Calculated properties

compound & case & functional & shortest d(La–C) [angstrom] & distance between La and Si [angstrom] \\
\hline
gaseous LaCp2(SiH3)⁺ & doublet, rearranged, cation of: bis(cyclopentadienyl)(silyl)lanthanum & ωB97X-D3(BJ) & 2.706 & 3.123 \\